Crystal, System, Theory, Remark, Incremental reaction energy per molecule from 4 to 4.7 molecules per nm² [eV], Incremental reaction energy per molecule from 4.7 to 5.4 molecules per nm² [eV]
clean Cu(111), "inhibitor layer of ethanol (bound by EtOH → C2H5O* + ½ H2), slab cell with a surface area of 1.48 nm²", optB88-vdW//r²SCAN+rVV10, r2SCAN+rVV10 missed its lab check on layers' densities and losses, -0.25, 0.02